DFT results

At the MS2 level, alpha-caesium chloride shows a transverse optical phonon frequency at the Γ point of 89.0 cm⁻¹. In experiments on CsCl (Pm-3m), the zone-centre TO phonon is 99 cm⁻¹ (infrared reflectivity oscillator fit).
At the PBEsol level, KNb3O8 (potassium triniobate) in No. 63 (remark: the highest polar mode's) shows a transverse optical phonon frequency at the Γ point of 976 cm⁻¹.